Computed values

At the DFT (PBEsol) level, Cs2HgPo2 in C2/m (+0.5% uniaxial strain along [001]) shows a strain energy of 0.084 meV per atom and a stress along the uniaxial loading direction (positive for tension) of 0.035 GPa. According to HSE06 hybrid DFT, GeN4SiZn2 in Pm (with the lattice vectors of Zn2SnSiN4) has a calculated band gap of 1.57 eV. According to LAK, Ti2Co in I4/mmm has a N(E) within ~0.2 eV of E_F of 0.759 states/eV per atom, an average Fermi velocity of 3.207 10⁵ m/s, a spin polarization near the Fermi level of 15.11 % and a largest local spin magnetic moment μ_spin of 1.547 μ_B. At the DFT (PBEsol) level, BaCuGaPd in R3m (-3% equibiaxial strain in (0001)) (remark: doubtful) shows a strain energy of 20.06 meV per atom. According to HSE06 hybrid DFT, BaH2CdO2Cl2 in P3m1 has a calculated band gap of 4.36 eV. At the r2SCAN meta-GGA level, InMnV in I4mm shows a N(E) within ~0.2 eV of E_F of 0.967 states/eV per atom and an average Fermi velocity of 2.387 10⁵ m/s. At the r2SCAN+D3(BJ)-ATM level, CaI6MgV in P312 shows a largest local spin magnetic moment μ_spin of 2.791 μ_B and an enthalpy of mixing ΔH_mix from the P-31m end members Mg2VI6 and Ca2VI6 of 4.795 meV per atom. According to DFT (PBEsol), GaNbPd in I4mm has an orientationally averaged ρλ figure of merit of 13.89 10⁻¹⁶ Ω m², a (ρλ)_ab of 11.63 10⁻¹⁶ Ω m², a ρ × λ parallel to the c axis of 22.69 10⁻¹⁶ Ω m², a Poisson's ratio (Hill) of 0.319, a polycrystalline longitudinal elastic wave velocity v_l of 5.441 km s⁻¹ and a transverse acoustic velocity v_T in polycrystalline form of 2.804 km s⁻¹. According to HSE06 hybrid DFT, SiGeN2O in P21 has a calculated band gap of 5.50 eV. According to DFT (PBEsol), K2NaBi in P63/mmc (-3% biaxial strain in the (0001) plane, other dimensions held) (remark: doubtful: the gap is so narrow that the bands may be crossed or inverted) has a calculated E_g (direct) of 0.030 eV. At the DFT (PBEsol) level, magnesium selenide in P3m1 shows a volume of 26.2 A^3/atom. According to r2SCAN0, AgAs2CuSr2 in P-6m2 has a calculated band gap of 1.54 eV. At the DFT-LDA level, vanadium tetraphosphide in C2/c shows a N(E) within ~0.2 eV of E_F of 0.477 states/eV per atom. At the DFT (PBEsol) level, AlMgPt6 in Fm-3m shows a N(E) within ~0.2 eV of E_F of 0.692 states/eV per atom. According to r2SCAN meta-GGA, Ca3N3Ta in Cmcm (remark: doubtful) has a harmonic average of the effective mass of holes over crystal directions of 0.533 m_0. According to PET-OMAD-S (machine-learned potential), Ag5Pt3 in R-3m has an elastic tensor component C44 of 37.17 GPa, a Poisson's ratio (Hill) of 0.356, a polycrystalline longitudinal elastic wave velocity v_l of 3.998 km s⁻¹, a transverse acoustic velocity v_T in polycrystalline form of 1.892 km s⁻¹ and a Debye temperature from elastic constants of 252.5 K.